Calculated properties

1. amorphous HfO2 with 6.7 OH per nm², reaction O-H* + LaCp3 → O-La(C5H5)2* + CpH (LaCp3 = tris(cyclopentadienyl)lanthanum) at a full inhibitor layer of (dimethylamino)trimethylsilane (bound by SiMe3(NMe2) + H* → SiC3H9* + C2H7N; 2.5 per nm²), less one molecule per cell,, 1.19 nm² cell, gas at 10 Pa: transition-state theory on HSE06-D3(BJ)//r2SCAN+rVV10 (remark: not checked against measurements; one patch of a glass that a learned potential made; with estimated vibrations) log10 of the net rate per site in s⁻¹, ignoring competing reactions (150 °C) -1.1, log10 of the net rate per site in s⁻¹, ignoring competing reactions (250 °C) 0.5, log10 of the net rate per site in s⁻¹, ignoring competing reactions (350 °C) 0.1
2. a-SiO2 with an OH site density of 4.1 sites/nm², reaction O-H* + Mo(MeCp)(CO)2(NO) → O-Mo(CO)2(NO)* + MeCpH (Mo(MeCp)(CO)2(NO) = dicarbonyl(methylcyclopentadienyl)(nitrosyl)molybdenum) at a full inhibitor layer of acetic acid (bound by AcOH + OH* → C2H3O2* + H2O; 3.4 per nm²), less one molecule per cell,, 1.45 nm² cell, gas at 10 Pa: transition-state theory on ωB97M-V//r2SCAN+rVV10 (remark: not checked against measurements; a higher saddle may lie on the way; an unconfirmed saddle; one patch of a glass that a learned potential made; the slab has a lower form; with estimated vibrations) log10 of the net rate per site in s⁻¹, ignoring competing reactions (150 °C) -15.1, log10 of the net rate per site in s⁻¹, ignoring competing reactions (250 °C) -12.5, log10 of the net rate per site in s⁻¹, ignoring competing reactions (350 °C) -10.7
3. bare Ru(0001), reaction Ru(EtCp)2 → C14H17Ru* + H* (by C-H scission; Ru(EtCp)2 = bis(ethylcyclopentadienyl)ruthenium) at a full inhibitor layer of butyl(dimethylamino)dimethylsilane (bound by SiMe2(nBu)(NMe2) → SiC8H20N* + ½ H2; 1.9 per nm²), 1.57 nm² cell, gas at 10 Pa: transition-state theory on r2SCAN+rVV10 (remark: not checked against measurements; an unconfirmed saddle; assumes that the H is carried off; the inhibitors move aside, over an unknown barrier; with estimated vibrations) log10 of the net rate per site in s⁻¹, ignoring competing reactions (150 °C) -0.8, log10 of the net rate per site in s⁻¹, ignoring competing reactions (250 °C) -1.0, log10 of the net rate per site in s⁻¹, ignoring competing reactions (350 °C) -1.0
4. bare W(110), reaction C2H5S* → C2H5* + S* at a full inhibitor layer of diethyl disulfide (bound by Et2S2 → 2 C2H5S*; 2.7 per nm²), 1.48 nm² cell: transition-state theory on optB88-vdW//r2SCAN+rVV10 (remark: r2SCAN+rVV10 missed its lab check on layers' densities and losses; the loss may only thin the layer; the product can fall back, so it assumes a further step that takes 1 s; the products may lie far above their lowest places; with estimated vibrations) log10 of the net rate per site in s⁻¹, ignoring competing reactions (150 °C) 9.1, log10 of the net rate per site in s⁻¹, ignoring competing reactions (250 °C) 7.3, log10 of the net rate per site in s⁻¹, ignoring competing reactions (350 °C) 6.1, log10 of the net rate per site in s⁻¹, ignoring competing reactions (450 °C) 5.2
5. pristine (100) surface of TiN, reaction Mo(CO)6 → Mo(CO)5* + CO* at a full inhibitor layer of butanal (bound by butanal → C4H7O* + ½ H2; 5.6 per nm²), 1.78 nm² cell, gas at 10 Pa: transition-state theory on rev-vdW-DF2//r2SCAN+rVV10 (remark: not checked against measurements; from a constrained structure, not a true saddle; the product can fall back, so it assumes a further step that takes 1 s; with estimated vibrations) log10 of the net rate per site in s⁻¹, ignoring competing reactions (150 °C) -36.9, log10 of the net rate per site in s⁻¹, ignoring competing reactions (250 °C) -32.9, log10 of the net rate per site in s⁻¹, ignoring competing reactions (350 °C) -30.1
6. clean Cu(111), reaction C8H20NSi* → CH2* + C7H18NSi* at a full inhibitor layer of butyl(dimethylamino)dimethylsilane (bound by SiMe2(nBu)(NMe2) → SiC8H20N* + ½ H2; 1.3 per nm²), 1.48 nm² cell: transition-state theory on optB88-vdW//r2SCAN+rVV10 (remark: r2SCAN+rVV10 missed its lab check on layers' densities and losses; an unconfirmed saddle; faster ways of decomposing weren't searched; other bonds change too; the product can fall back, so it assumes a further step that takes 1 s; the products may lie far above their lowest places; the saddle may be that of another motion; with estimated vibrations) log10 of the net rate per site in s⁻¹, ignoring competing reactions (150 °C) -14.4, log10 of the net rate per site in s⁻¹, ignoring competing reactions (250 °C) -11.7, log10 of the net rate per site in s⁻¹, ignoring competing reactions (350 °C) -9.8, log10 of the net rate per site in s⁻¹, ignoring competing reactions (450 °C) -8.4